Formula; Symmetry; System; Functional; E_f [eV per atom]
Hf2Sn3S9Se; Cm, no. 8; 2D sheet, number of layers: 1; r²SCAN+D3(BJ); -0.99